crystal; space group; functional; result
Li4Sn3O8(11-20) surface; R-3m; r2SCAN meta-GGA; ionisation energy 6.2 eV
LaPd4Sn12; Im-3; DFT (PBEsol); E_f -0.4 eV per atom